Crystal & Space group & Method & Remark & Energy of mixing from GeSi2O6 and SnSi2O6 in the C222 structure [meV/atom] \\
\hline
SnGeSi$_{4}$O$_{12}$ & No. 21 & GGA-PBEsol & doubtful: the cell and its end members may not have kept one structure & 4.095 \\